Simulation summary

- ThGe2 (space group Cmmm): PBEsol density of states within about 0.2 eV of the Fermi level 0.388 states/eV per atom
- As4S3Se3 (space group Cm), freestanding sheet, 1-layer: PBE+D3(BJ) calculated smallest direct gap 0.980 eV
- MgZnO2 (space group P4/mmm): PBE lattice constant a 3.038 Å, lattice constant c 4.287 Å, density 5.108 g/cm³, mean distance to the nearest neighbour 2.143 Å, shortest distance between two atoms 2.143 Å
- SnSi2N4 (space group P21/m), (010) surface, 7.6 Å film: PET-OMAD-S (machine-learned potential) surface energy 2.0 J/m²
- Hf2Ti2CN3 (space group R-3m): optB88-vdW density of states within about 0.4 eV of the Fermi level 0.298 states/eV per atom
- LuInAl2O6 (space group R3): PBEsol static dielectric constant 14
- β-cristobalite silicon dioxide (space group I-42d), (110) slab, film 7.1 angstroms in thickness: revPBE+D3(BJ) calculated band gap 3.7 eV; vs experimental value: bulk SiO2 (amorphous, fused silica): band gap = 9.0 eV (298 K)
- Pd5PtGe3 (space group Amm2): PET-OMAD-S (machine-learned potential) volume 15 Å³ per atom
- HfTiO4 (space group P2/c), (001) surface, 5.1 Å film: r2SCAN+D3(BJ)-ATM electron affinity 3.8 eV
- Ta2NbCN2 (space group Amm2): r2SCAN density of states within about 0.4 eV of the Fermi level 0.222 states/eV per atom
- Sc3InN4 (space group R-3m), (11-20) slab, film 8.1 angstroms in thickness: PBE ionization energy 3.7 eV
- WSi2, (110) film, about 11 Å thick, with Nb for the outermost W: PBE density of states within about 0.2 eV of the Fermi level 0.411 states/eV per atom